## tetragonal FeCo₃PdNi₃ (space group P4̄m2, no. 115)
DFT (PBEsol) results
formation energy: 0.02 eV/atom

## cubic ordered Ge₀.₅Si₀.₅O₂ (space group F4̄3m, no. 216)
DFT (PBE) results
formation energy: -2.14 eV/atom